First-principles data

* β-phase Si3N4 (0001) surface with areal densities of 6.0 OH/nm² and 6.0 NH/nm², band of the rock of CH3 bonded to N (the 2nd highest in wavenumber of 3 such; 3 modes per cell) at the reacting site after the step O-H* + Hf(NMe2)4 → O-Hf(NMe2)3* + HNMe2, 1.5 nm² cell: r²SCAN+rVV10 (remark: such values missed their lab check in r2SCAN+rVV10; the product may have lower forms) lowest harmonic frequency in the band 1148 1/cm, highest harmonic normal-mode frequency within the band 1153 1/cm
* alpha-cristobalite SiO2 (101) surface carrying 4.9 × 10¹⁴ single silanols/cm², band of the antisymmetric C-H stretch of CH3 bonded to N (the lower in wavenumber of 2 such; 2 modes per cell) at the reacting site after the step Al-O-H* + Hf(NMe2)4 → Al-O-Hf(NMe2)3* + HNMe2 (earlier: AlMe3 monomer binds at O-H and loses Me as CH4, then H2O replaces the grafted group's Me with OH, releasing CH4 (twice)), 1.6 nm² cell: r²SCAN+rVV10 (remark: such values missed their lab check in r2SCAN+rVV10; the product may have lower forms) lowest harmonic frequency in the band 2969 1/cm, highest harmonic normal-mode frequency within the band 2980 1/cm
* Mo(110), with half a layer of O in threefold hollows (2×1), band of the antisymmetric deformation of CH3 bonded to Si (mixed with the antisymmetric deformation of CH3 bonded to N; umbrella of CH3 bonded to N; 7 modes per cell) at the reacting site after the step SiMe3(NMe2) → SiMe3* + NMe2*, 1.1 nm² cell: r²SCAN+rVV10 (remark: such values missed their lab check in r2SCAN+rVV10; the product may have lower forms) lowest harmonic frequency in the band 1419 1/cm, highest harmonic normal-mode frequency within the band 1448 1/cm
* clean Ru(0001), band of the C-C stretch of CH bonded to two C, Pt and Ru (mixed with the bend of CH bonded to two C, Pt and Ru; the lower in wavenumber of 2 such; 2 modes per cell) at the reacting site after the step Pt(MeCp)Me3 → C9H15Pt* + H* (Pt(MeCp)Me3 dissociates at a C-H bond of the ring's methyl), 1.0 nm² cell: r²SCAN+rVV10 (remark: such values missed their lab check in r2SCAN+rVV10; the product may have lower forms) lowest harmonic frequency in the band 942 1/cm, highest harmonic normal-mode frequency within the band 955 1/cm
* 4H-SiC(0001):OH (1 OH per top Si), band of the Si-O stretch of OH bonded to Mo and Si (2 modes per cell) at the reacting site after the step O-H* + MoO2Cl2 → O-MoO2Cl* + HCl, 1.0 nm² cell: r²SCAN+rVV10 (remark: an idealized termination; the product may have lower forms) lowest harmonic frequency in the band 787 1/cm, highest harmonic normal-mode frequency within the band 813 1/cm, harmonic IR band position for out-of-plane polarization 812 1/cm, harmonic IR band position for light polarized parallel to the surface 791 1/cm